Computed values

Calculations on a europium substitutional on bismuth (Eu_Bi) in Bi₂O₂S₃Sr₂ [C2/m] (optimal growth conditions for forming the defect) with r²SCAN with HSE06 band edges yield a ΔE_f(q = 0) with the Fermi energy at the VBM of 0.71 eV. Calculations on a manganese substitutional on zinc (Mn_Zn) in sodium zinc phosphate [P2₁/c] (optimal growth conditions for forming the defect) with r²SCAN with HSE06 band edges yield a ΔE_f(q = 0) with the Fermi energy at the VBM of 0.22 eV.